First-principles data

Calculations on NaLiCr2F8 (space group Immm) with DFT (r2SCAN) yield a total magnetic moment per atom of 0.50 μB per atom.